Calculated properties

Crystal	Space group	Case	Method	Remark	Softest optical mode frequency at q = 0 (negative if unstable) [cm^-1]
cubic MnFeNiGa	F-43m, no. 216	at p = 2.5 GPa	HSE06	doubtful: the run may have ended in a false, metastable or unconverged electronic or spin state	-139.4
Mg2GeZn2O5	R3m	-	r2SCAN	-	-69.30
cubic LiHfRhPb	F-43m, no. 216	-	PET-OMAD-S+D3(BJ) (machine-learned potential)	-	135.3
MgHf3C4	Pm-3m	-	PBEsol	-	129.0